formula; case; method; remark; result
wurtzite aluminum nitride; diffusion of interstitial K, +1 charge state; HSE06; r2SCAN's barrier changed by +0.34 eV from the smaller supercell to the larger, so it may not be converged in the cell's size; migration barrier (within the (0 0 1) plane) 0.94 eV
rutile titania; migration of the Hf(Ti)–V(Ti) pair, -4 charge state; HSE06; this method missed its lab check; migration barrier (along [0 0 1]) 2.41 eV
wurtzite zinc(II) oxide; diffusion of interstitial Li, +1 charge state; r2SCAN; this method missed its lab check; migration barrier (along [0 0 1]) 0.64 eV
rock-salt magnesia; diffusion of interstitial Ag, +1 charge state; RPA+ on HSE06's orbitals; this method missed its lab check; migration barrier (in all three dimensions) 0.12 eV
β-gallium(III) oxide; diffusion of interstitial Zn, +2 charge state; r2SCAN; this method missed its lab check; migration barrier (along [0 1 0]) 0.55 eV
bixbyite scandia; migration of the F(O)–V(O) pair, +1 charge state; r2SCAN; At the highest saddle the closed shell isn't the lowest electronic state; "migration barrier (in all three dimensions) 2.42 eV; top of the highest hop in which the guest moves 2.16 eV"
monoclinic hafnia; migration of the Mg(Hf)–V(Hf) pair, -6 charge state; RPA+ on HSE06's orbitals; "The guest and the vacancy have formal charges of one sign, so they may repel, and be kept together only by the definition; this method missed its lab check"; migration barrier (along [0 0 1]) 2.15 eV
orthorhombic yttrium trifluoride; diffusion of interstitial Fe, +3 charge state, unpaired electrons: 5; r2SCAN; -; "migration barrier (along [0 1 0]) 1.73 eV; upper bound on the migration barrier (in all three dimensions) 2.20 eV"